compound & symmetry & case & method & remark & result \\
\hline
rhombohedral BaRh$_2$In & R-3m & (10-10) face, 6.7 Å thin film & HSE & - & DOS within ~0.2 eV of E$_F$ 0.396 states/eV per atom \\
YMn2GeSi & I4mm & (100) surface, 7.7 Å film & HSE & - & DOS within ~0.2 eV of E$_F$ 0.375 states/eV per atom; DOS spin polarization near E$_F$ 16.42 %; maximum atom-resolved spin moment 3.838 μB \\
V3C & Cmcm & - & HISS & - & DOS within ~0.2 eV of E$_F$ 0.341 states/eV per atom \\
trigonal SrLa$_2$ & P-3m1 & - & HSE12s & - & DOS within ~0.2 eV of E$_F$ 1.154 states/eV per atom; mean Fermi velocity ⟨v$_F$⟩ 2.631 10⁵ m/s \\
tetragonal CuZrP$_2$ & P4/nmm & (1 0 0) face, 5.3 Å thin film & GGA-PBEsol & - & DOS within ~0.2 eV of E$_F$ 0.523 states/eV per atom \\
monoclinic Ti$_4$AlSb & C2/m & - & HSE & - & DOS within ~0.2 eV of E$_F$ 0.659 states/eV per atom \\
hexagonal Rh$_3$Cu & P-6m2 & - & r²SCAN-L & - & DOS within ~0.2 eV of E$_F$ 1.501 states/eV per atom; mean Fermi velocity ⟨v$_F$⟩ 3.090 10⁵ m/s \\
tetragonal Cu$_4$Al & I4/m & (1 0 1) face, 9.2 Å thin film & rev-vdW-DF2 & - & DOS within ~0.2 eV of E$_F$ 0.300 states/eV per atom \\
orthorhombic Ti$_6$O & Cmmm & - & vdW-DF-cx & - & DOS within ~0.2 eV of E$_F$ 0.785 states/eV per atom \\
tetragonal Sr$_2$IrN$_2$ & I4/mmm & - & vdW-DF-cx & - & DOS within ~0.2 eV of E$_F$ 0.666 states/eV per atom \\
tetragonal Ir$_2$CoZn & I-4m2 & (1 0 0) face, 5.5 Å thin film & GGA-PBEsol & - & DOS within ~0.2 eV of E$_F$ 1.444 states/eV per atom; DOS spin polarization near E$_F$ -31.94 %; maximum atom-resolved spin moment 1.462 μB \\
orthorhombic Sr$_3$In$_2$Sn$_2$ & Immm & (1 0 0) face, 11.4 Å thin film & SG4 & - & DOS within ~0.2 eV of E$_F$ 0.875 states/eV per atom \\
trigonal MgIr$_2$Sn$_2$ & P-3m1 & (0001) face, 10.8 Å thin film & GGA-PBEsol & - & DOS within ~0.2 eV of E$_F$ 0.468 states/eV per atom \\
SrAgCu & - & slab cut parallel to the (11-20) plane, thickness ~11 Å, Cd replacing the outermost Ag atoms & HSE & doubtful & DOS within ~0.2 eV of E$_F$ 0.397 states/eV per atom \\
tetragonal UCoAs$_2$ & P4/nmm & - & GGA-PBEsol & - & DOS within ~0.2 eV of E$_F$ 1.549 states/eV per atom; DOS spin polarization near E$_F$ 54.47 %; maximum atom-resolved spin moment 1.018 μB \\
orthorhombic Mn$_5$Ga$_6$ & Immm & (0 1 0) face, 9.2 Å thin film & BEEF-vdW & - & DOS within ~0.2 eV of E$_F$ 0.686 states/eV per atom; DOS spin polarization near E$_F$ -31.56 %; maximum atom-resolved spin moment 3.794 μB \\
tetragonal Cr$_2$Co & I4/mmm & (1 1 0) face, 8.5 Å thin film & GGA-PBEsol & - & DOS within ~0.2 eV of E$_F$ 1.175 states/eV per atom \\
NbPtCu & - & slab cut parallel to the (11-20) plane, thickness ~9 Å, Ni replacing the outermost Cu atoms & v2-sregTM & - & DOS within ~0.2 eV of E$_F$ 0.879 states/eV per atom \\
tetragonal Zr$_3$Au & P4/mmm & (1 1 0) face, 4.5 Å thin film & GGA-PBEsol & - & DOS within ~0.2 eV of E$_F$ 1.420 states/eV per atom \\
rhombohedral tin sesquiselenide & R-3c & - & rMGGAC & doubtful: the run may have ended in a false, metastable or unconverged electronic or spin state & DOS within ~0.2 eV of E$_F$ 0.508 states/eV per atom \\
orthorhombic Rh$_2$Si & Pnma & (0 0 1) face, 11.1 Å thin film & HSE & - & DOS within ~0.2 eV of E$_F$ 0.430 states/eV per atom \\
monoclinic Sc$_4$Ni$_2$GaGe$_4$ & C2/m & (1 1 0) face, 3.8 Å thin film & HSE & - & DOS within ~0.2 eV of E$_F$ 0.523 states/eV per atom \\
monoclinic Au$_4$Sn$_2$Bi$_3$ & C2/m & (0 1 0) face, 6.3 Å thin film & GGA-PBEsol & - & DOS within ~0.2 eV of E$_F$ 0.379 states/eV per atom \\
hexagonal Hf$_4$GePN$_2$ & P-6m2 & (11-20) face, 4.9 Å thin film & v2-sregTM & - & DOS within ~0.2 eV of E$_F$ 0.379 states/eV per atom \\
V5GaAl2 & - & (100) film, about 9 Å thick ({110} on the underlying tetragonal axes), with Zn for the outermost Al & GGA-PBEsol & - & DOS within ~0.2 eV of E$_F$ 0.878 states/eV per atom \\
trigonal MgHf$_2$Ni$_4$Al & P-3m1 & (11-20) face, 10.3 Å thin film & GGA-PBEsol & - & DOS within ~0.2 eV of E$_F$ 0.690 states/eV per atom \\
BaLa$_3$ & - & slab cut parallel to the (11-20) plane, thickness ~11 Å, Sr replacing the outermost Ba atoms & GGA-PBEsol & - & DOS within ~0.2 eV of E$_F$ 1.701 states/eV per atom \\
tetragonal NbPd & P4/mmm & (1 1 0) face, 9.8 Å thin film & TASK & - & DOS within ~0.2 eV of E$_F$ 0.868 states/eV per atom \\
ZrPd$_2$Al$_5$ & - & slab cut parallel to the (100) plane, around 10 Å in thickness, indices relative to the ordered structure's axes, outermost Al exchanged for Ga & GGA-PBEsol & - & DOS within ~0.2 eV of E$_F$ 0.399 states/eV per atom \\
Ni2SmSb2 & P4/nmm & - & GGA-PBEsol & not the ground state & DOS within ~0.2 eV of E$_F$ 2.494 states/eV per atom; DOS spin polarization near E$_F$ 77.37 %; maximum atom-resolved spin moment 5.595 μB \\
monoclinic Ta$_5$Pt & C2/m & (1 1 0) face, 6.3 Å thin film & r²SCAN & - & DOS within ~0.2 eV of E$_F$ 0.809 states/eV per atom \\
monoclinic Sc$_5$SnTe$_5$ & C2/m & (1 0 0) face, 12.2 Å thin film & r²SCAN & - & DOS within ~0.2 eV of E$_F$ 0.416 states/eV per atom \\